First-principles data

[HSE06] Al2PSb [R3m], (11-20) surface, 10.3 Å film: ionisation energy = 5.4 eV
[r2SCAN] ZrSSe, nanosheet: ionisation energy = 6.1 eV
[PBE] CdZnS2 [R3m], (11-20) surface, 11.8 Å film: ionisation energy = 6.0 eV
[rSCAN] SnGeBi4Te8 [Cm], nanosheet, 2-layer-thick film (remark: doubtful): ionisation energy = 5.3 eV
[HSE06@PBE] In2GaP3(11-20) surface [P3m1], film 8.1 angstroms in thickness: ionisation energy = 5.7 eV
[PBE+D3(BJ)] WSSe [R3m], nanosheet, 1 monolayer (remark: doubtful): ionisation energy = 5.0 eV
[r2SCAN] Hf3Se5S, nanosheet: ionisation energy = 6.0 eV
[HSE06@PBE] B2NP [R3m], (11-20) surface, 8.7 Å film: ionisation energy = 5.2 eV
[r2SCAN] Si5C3Ge2(1 0 0) surface [C2], film 11.4 angstroms in thickness (remark: doubtful: the cells may differ in a second way, such as a distortion that only some of them made, so their differences needn't come from the stated change): ionisation energy = 4.7 eV
[HSE06@PBE] CaMgO4(0 0 1) surface [P2_1/c], film 7.7 angstroms in thickness: ionisation energy = 6.0 eV
[HSE06@PBE] MgGeO3 ilmenite(11-20) surface, film 4.9 angstroms in thickness: ionisation energy = 8.2 eV
[PBEsol] Cs2SiF6(1 1 0) surface [Fm-3m], film 12.5 angstroms in thickness: ionisation energy = 7.8 eV